Computed values

Within r2SCAN meta-GGA, OF2 [Aea2, No. 41] is found to have a ρ_calc of 1.90 g cm⁻³, a decomposition energy ΔE_d (compound minus competing phases) of 86 meV/atom and a cohesive energy of the solid of 1.47 eV per atom.
Sc2CF [R-3m, No. 166] was studied in DFT (PBEsol), where its ρ_calc equals 3.96 g cm⁻³, its decomposition energy ΔE_d (compound minus competing phases) equals 41 meV/atom and its DOS at the Fermi level equals 0.48 per eV per atom.
Within r2SCAN+rVV10, Sn3As4 [P-43m, No. 215] is found to have a ρ_calc of 5.65 g cm⁻³ and a cohesive energy of the solid of 3.30 eV per atom.
Within r2SCAN+rVV10, Ag3Pb2Si3P6 [I-43m] is found to have a ρ_calc of 5.86 g cm⁻³, a decomposition energy ΔE_d (compound minus competing phases) of -21 meV/atom and a cohesive energy of the solid of 3.81 eV per atom.
MgS2 [Pa-3] was studied in r2SCAN meta-GGA, where its ρ_calc equals 2.58 g cm⁻³, its decomposition energy ΔE_d (compound minus competing phases) equals 5 meV/atom and its cohesive energy of the solid equals 3.65 eV per atom.
Within r2SCAN meta-GGA, Ge3As4 [I-42m, No. 121] is found to have a ρ_calc of 5.23 g cm⁻³, a decomposition energy ΔE_d (compound minus competing phases) of 60 meV/atom and a cohesive energy of the solid of 3.30 eV per atom.
Within r2SCAN meta-GGA, Cr4AlB4 [Immm] is found to have a ρ_calc of 5.80 g cm⁻³, a decomposition energy ΔE_d (compound minus competing phases) of -10 meV/atom, a cohesive energy of the solid of 5.12 eV per atom and a DOS at the Fermi level of 0.32 per eV per atom.
Within vdW-DF-cx, MgSn2As2 [R-3m, No. 166] is found to have a ρ_calc of 5.74 g cm⁻³, a decomposition energy ΔE_d (compound minus competing phases) of 18 meV/atom and a DOS at the Fermi level of 0.24 per eV per atom.
Within r2SCAN meta-GGA, ZnBeSe2 [P-4m2, No. 115] is found to have a ρ_calc of 4.85 g cm⁻³, a decomposition energy ΔE_d (compound minus competing phases) of 27 meV/atom and a cohesive energy of the solid of 3.45 eV per atom.
Dy4ScS7 [C2/m, No. 12] was studied in r2SCAN+rVV10, where its ρ_calc equals 5.86 g cm⁻³, its decomposition energy ΔE_d (compound minus competing phases) equals 4 meV/atom and its DOS at the Fermi level equals 0.12 per eV per atom.
Within r2SCAN meta-GGA, RhGa5 [I4/mcm, No. 140] is found to have a ρ_calc of 7.49 g cm⁻³, a decomposition energy ΔE_d (compound minus competing phases) of 1 meV/atom, a cohesive energy of the solid of 3.59 eV per atom and a DOS at the Fermi level of 0.37 per eV per atom.
Within DFT (PBEsol), ScPt2In [Fm-3m, No. 225] is found to have a ρ_calc of 13.27 g cm⁻³, a decomposition energy ΔE_d (compound minus competing phases) of 20 meV/atom and a DOS at the Fermi level of 0.45 per eV per atom.
Within r2SCAN+U, RaCu2O4 [Cmmm, No. 65] is found to have a ρ_calc of 5.96 g cm⁻³ and a decomposition energy ΔE_d (compound minus competing phases) of -32 meV/atom.
Within r2SCAN+rVV10, LiBa2InTe3 [P63mc] is found to have a ρ_calc of 5.11 g cm⁻³, a decomposition energy ΔE_d (compound minus competing phases) of 78 meV/atom and a cohesive energy of the solid of 3.76 eV per atom.
Within r2SCAN meta-GGA, Zr2MoN2 [P4/nmm, No. 129] is found to have a ρ_calc of 7.92 g cm⁻³, a decomposition energy ΔE_d (compound minus competing phases) of 12 meV/atom, a cohesive energy of the solid of 6.87 eV per atom and a DOS at the Fermi level of 0.28 per eV per atom.
KAgV2Te2O12 [Cm, No. 8] was studied in r2SCAN+U, where its ρ_calc equals 4.38 g cm⁻³ and its decomposition energy ΔE_d (compound minus competing phases) equals 12 meV/atom.
Within r2SCAN meta-GGA, LaAuSc2Te6 [Cmc21] is found to have a ρ_calc of 5.73 g cm⁻³, a decomposition energy ΔE_d (compound minus competing phases) of 108 meV/atom and a cohesive energy of the solid of 4.03 eV per atom.
CsBa2Ir [Cmcm] was studied in optB86b-vdW, where its ρ_calc equals 5.21 g cm⁻³, its decomposition energy ΔE_d (compound minus competing phases) equals 138 meV/atom and its DOS at the Fermi level equals 0.79 per eV per atom.
Within r2SCAN+U, SrSmFeO4 [Aem2, No. 39] is found to have a ρ_calc of 6.43 g cm⁻³ and a decomposition energy ΔE_d (compound minus competing phases) of 23 meV/atom.
(OF2)(SF6) [P1, No. 1] was studied in r2SCAN+rVV10, where its ρ_calc equals 2.63 g cm⁻³ and its cohesive energy of the solid equals 2.68 eV per atom.
CuAlOTe [P4/nmm, No. 129] was studied in r2SCAN meta-GGA, where its ρ_calc equals 6.14 g cm⁻³, its decomposition energy ΔE_d (compound minus competing phases) equals 462 meV/atom, its cohesive energy of the solid equals 4.23 eV per atom and its DOS at the Fermi level equals 0.24 per eV per atom.
Within r2SCAN+rVV10, YAlSeS2 [Pnma] is found to have a ρ_calc of 4.26 g cm⁻³, a decomposition energy ΔE_d (compound minus competing phases) of 59 meV/atom and a cohesive energy of the solid of 5.10 eV per atom.
Within r2SCAN meta-GGA, V2SiO5 [Fddd, No. 70] is found to have a ρ_calc of 3.91 g cm⁻³, a decomposition energy ΔE_d (compound minus competing phases) of 6 meV/atom and a cohesive energy of the solid of 6.31 eV per atom.
Within r2SCAN meta-GGA, Be2Al3BS8 [P-4, No. 81] is found to have a ρ_calc of 2.46 g cm⁻³, a decomposition energy ΔE_d (compound minus competing phases) of 47 meV/atom and a cohesive energy of the solid of 4.50 eV per atom.